Simulation summary

Formula & System & Functional & Remark & Harmonic wavenumber (intensity-weighted mean) [cm-1] & Anharmonic wavenumber (Morse estimate) [cm-1] & Harmonic wavenumber with D in place of H [cm-1] \\
\hline
hydroxylated α-cristobalite SiO$_2$(101) (single silanols, 4.9 OH/nm²) & band of the antisymmetric C-H stretch of CH3 bonded to N (the higher in wavenumber of 2 such; 3 modes per cell) at the reacting site after the step O-SiMe3* + ZrCp(NMe2)3 → O-Zr(C5H5)(NMe2)2* + SiMe3(NMe2) (earlier: SiMe3(NMe2) binds at O-H and loses NMe2 as HNMe2), supercell cross-section 1.6 nm² & r2SCAN+rVV10 & such values missed their lab check in r2SCAN+rVV10; the product may have lower forms & 3104 & 2969 & 2295 \\